Calculated properties

According to PBEsol, Ti₄Ta₂C₃ in P3m1, No. 156 has a V/N of 13 Å³/atom.

At the DSH level, TaRb₃SeTe₃ in R3m, No. 160 (keeping the K₃TaSeTe₃ lattice) shows a calculated band gap of 2.8 eV.